DFT results

Within r2SCAN+D4, C₁₈H₁₀Te₂ (P2₁/c) is found to have a computed band gap E_g of 2.2 eV.